[RPBE//rev-vdW-DF2] the reaction SiH3CH3* → CH3* + SiH3* on Ni/Si-terminated NiSi(111) precovered with 8.6 CO per nm², 1.16 nm² cell (remark: not checked against measurements; the surface itself rearranges; the layer rearranges into a higher form than its reference, and a lower one may exist): ΔE_rxn (species adsorbed separately) = -0.03 eV